Within r2SCAN+D3(BJ), Ge substituting for Sb in CsRbCd2Sb2 [P-3m1] (1 in 8) (remark: doubtful: the moment doesn't fit the electron count, so bands are partly filled on this k-mesh) is found to have a total spin magnetic moment of the cell of 0.556 μB and a max. atomic spin moment m_s of 0.186 μB. Ir(Co) (next to 8 Co) in cubic GaCo3 [Fm-3m] (1 of 24 replaced) was studied in GAM (remark: doubtful), where its total spin magnetic moment of the cell equals 36.75 μB. Cr(Si) in monoclinic Si2CN4 [Pc] (1 of 8 replaced) was studied in SCAN, where its total spin magnetic moment of the cell equals 2 μB and its max. atomic spin moment m_s equals 1.838 μB. Sb substituting for Si in Ba3SiO5 [P-43m] (1 in 4) was studied in OFR2, where its total spin magnetic moment of the cell equals 0.999 μB and its max. atomic spin moment m_s equals 0.133 μB. Within DFT (PBEsol), Ag(Cd) (site 2 of 2) in monoclinic Zn3CdO4 [Pm] (1 of 4 replaced) is found to have a total spin magnetic moment of the cell of 1 μB and a max. atomic spin moment m_s of 0.272 μB. Within optB88-vdW, As(Se) (site 3 of 3) in monoclinic CdMg2Se3 [Cc] (16.7% As substitution) (remark: doubtful) is found to have a total spin magnetic moment of the cell of 0.366 μB and a max. atomic spin moment m_s of 0.101 μB. Within DFT (PBEsol), W(V) in wolframite-type indium orthovanadate (1 of 4 replaced) is found to have a total spin magnetic moment of the cell of 1 μB and a max. atomic spin moment m_s of 0.279 μB. Within MGGAC, Zr(V) (site 1 of 2) in monoclinic V2Nb2SrO11 [Cm] (1 of 4 replaced) is found to have a total spin magnetic moment of the cell of 0.998 μB and a max. atomic spin moment m_s of 0.382 μB. Within DFT (PBEsol), V(Cu) (q = 0) in cubic Cu3Gd3Sb4 [I-43d] (40-atom host supercell) (remark: doubtful) is found to have a total spin magnetic moment of the cell of 83.61 μB and a max. atomic spin moment m_s of 6.950 μB. Within AM05, V(Sr) (q = 0) (6-fold site) in rhombohedral Sr4Te3 [R-3m] (28-atom host supercell) (remark: doubtful: the moment doesn't fit the electron count, so bands are partly filled on this k-mesh) is found to have a total spin magnetic moment of the cell of 1.56 μB and a max. atomic spin moment m_s of 0.025 μB. Within r2SCAN+D4, V(Sb) (q = 0) in tetragonal Ga4As3Sb [I-42m] (40-atom host supercell) is found to have a total spin magnetic moment of the cell of 1 μB and a max. atomic spin moment m_s of 0.069 μB. Ba substituting for Cs in CsGdS2 [R-3m] (1 in 7) was studied in optPBE-vdW (remark: doubtful), where its total spin magnetic moment of the cell equals 48.46 μB and its max. atomic spin moment m_s equals 6.719 μB. Bi(Sn) (site 1 of 2) in tetragonal Sn2ZnBeAs4 [I-4] (1 of 10 replaced) was studied in r2SCAN meta-GGA, where its total spin magnetic moment of the cell equals 1 μB and its max. atomic spin moment m_s equals 0.099 μB. Vanadium on the indium site in h-yttrium indate (1 of 6 replaced) was studied in r2SCAN meta-GGA, where its total spin magnetic moment of the cell equals 2 μB and its max. atomic spin moment m_s equals 1.610 μB. Within HLE16, a neutral H interstitial in KMnSbCl6 [P312] (27-atom cell) is found to have a total spin magnetic moment of the cell of 16 μB and a max. atomic spin moment m_s of 4.728 μB. Within r2SCAN meta-GGA, N substituting for O (1-fold site) in Sn3PO4F3 [P1] (1 in 12) is found to have a total spin magnetic moment of the cell of 1 μB and a max. atomic spin moment m_s of 0.170 μB. Within vdW-DF-cx, a neutral Ag vacancy in Ca2RuAgO6 [R3] (40-atom cell) is found to have a total spin magnetic moment of the cell of 3 μB and a max. atomic spin moment m_s of 0.607 μB. Zn substituting for In in Na5InS4 [P21/m] (1 in 4) was studied in r2SCAN meta-GGA, where its total spin magnetic moment of the cell equals 1 μB and its max. atomic spin moment m_s equals 0.269 μB. Within DFT-LDA, Cl(O) in orthorhombic BaP2O4H4 [Ccce] (1 of 16 replaced) is found to have a total spin magnetic moment of the cell of 1 μB and a max. atomic spin moment m_s of 0.265 μB. Within r2SCAN meta-GGA, Zn substituting for Ga in perovskite YGaO3 [Pnma] (1 in 8) is found to have a total spin magnetic moment of the cell of 1 μB and a max. atomic spin moment m_s of 0.183 μB. As(Al) (q = 0) (site 2 of 2) in rhombohedral Al2GaBAs4 [R3m] (32-atom host supercell) was studied in PBEsol+D3, where its total spin magnetic moment of the cell equals 0.000 μB and its max. atomic spin moment m_s equals 0.000 μB. Within r2SCAN meta-GGA, Cl(C) (site 2 of 2) in graphite (carbon) [P6_3/mmc] (2.78% Cl substitution) (remark: doubtful: the moment doesn't fit the electron count, so bands are partly filled on this k-mesh) is found to have a total spin magnetic moment of the cell of 0.643 μB and a max. atomic spin moment m_s of 0.072 μB. H substituting for O (3-fold site) in YSeO3F [P21/c] (1 in 12) was studied in DFT-LDA, where its total spin magnetic moment of the cell equals 1 μB and its max. atomic spin moment m_s equals 0.549 μB. Within DFT (PBEsol), V(H) (q = 0) in cubic RuMg2H6 [Fm-3m] (72-atom host supercell) is found to have a total spin magnetic moment of the cell of 1 μB and a max. atomic spin moment m_s of 0.129 μB. Mo substituting for Sn in pyrite-type SnO2 [Pa-3] (25% Mo) was studied in r2SCAN meta-GGA, where its total spin magnetic moment of the cell equals 2 μB. N(i) (q = 0) in triclinic VNCl4 [P-1] (36-atom host supercell) was studied in r2SCAN+D3(BJ), where its total spin magnetic moment of the cell equals 3 μB and its max. atomic spin moment m_s equals 1.651 μB. Within r2SCAN+rVV10, Sb substituting for Cd (next to 3 S and 1 Se) in Mg3Cd3S2Se4 [P3m1] (1 in 12) is found to have a total spin magnetic moment of the cell of 1 μB and a max. atomic spin moment m_s of 0.359 μB. Within LDA+U, Nb(Ni) in 2H-barium nickel trioxide [P6_3/mmc] (1 of 6 replaced) is found to have a total spin magnetic moment of the cell of 1 μB and a max. atomic spin moment m_s of 0.622 μB. Within r2SCAN meta-GGA, Bi(Ni) (site 1 of 2) in orthorhombic nickel orthovanadate [Cmce] (1 of 6 replaced) is found to have a total spin magnetic moment of the cell of 9 μB and a max. atomic spin moment m_s of 1.618 μB. Si(Ga) (site 4 of 5) in monoclinic Ga5In3Se6S2 [Pm] (1 of 10 replaced) was studied in HISS (remark: doubtful), where its total spin magnetic moment of the cell equals 0.500 μB and its max. atomic spin moment m_s equals 0.044 μB. O(F) (site 6 of 6) in triclinic ZnAs2F12 [P-1] (1 of 36 replaced) was studied in r2SCAN+D3(BJ), where its total spin magnetic moment of the cell equals 1 μB and its max. atomic spin moment m_s equals 0.771 μB. Within DFT (PBEsol), N(O) in monoclinic AuO [P2_1/c] (1 of 16 replaced) (remark: doubtful: the moment doesn't fit the electron count, so bands are partly filled on this k-mesh) is found to have a total spin magnetic moment of the cell of 0.889 μB and a max. atomic spin moment m_s of 0.468 μB.